{"formula": "amorphous InGaZnO4 of low density (5.24 g/cm³)", "case": "H atom (neighbours Zn at 1.60 Å (which has 3 O); nearest O at 2.71 and 2.73 Å) at interstitial H (charge -1; as H on metal; nearest metals Zn at 1.6 Å, Zn at 2.6 Å, Ga at 2.7 Å, Zn at 3.1 Å and In at 3.1 Å)", "xc": "HSE06 on r2SCAN geometries", "remark": "such values missed their lab check, which had only other elements; a learned potential made the glass; usually not the lowest form at this charge", "quadrupole coupling C_Q of ²H [MHz]": 0.057, "field-gradient asymmetry η": 0.04}